amorphous InGaZnO₄, In atom (with a share of the trapped electrons; neighbours O at 2.04, 2.12, 2.16, 2.29 and 2.52 Å; nearest metal In at 2.85 Å; 4.98 Å from the defect) at interstitial H (charge -1; as a hydroxyl; nearest metals Ga at 2.7 Å, In at 2.8 Å, In at 2.8 Å, Zn at 2.9 Å and In at 2.9 Å) by HSE06 on r2SCAN geometries (remark: such values missed their lab check, which had only other elements; a learned potential made the glass; it may ionize in a larger cell; metals trap two of the electrons, and in HSE06 such forms are almost never as stable as charge +1) -> ¹¹⁵In C_Q -261 MHz, electric field gradient asymmetry parameter 0.32